{"formula": "Ca3YAl8", "sg": "P3m1", "case": "Si_Al defect (site 3 of 4), 1 in 24", "xc": "GGA-PBEsol", "density of states N(E) averaged over approximately EF ± 0.4 eV [states/eV per atom]": 0.521}
{"formula": "Mg3Sc4Cu", "sg": "P4/mmm", "case": "(110) surface, 9.2 Å film", "xc": "r²SCAN", "remark": "doubtful", "density of states N(E) averaged over approximately EF ± 0.2 eV [states/eV per atom]": 1.185}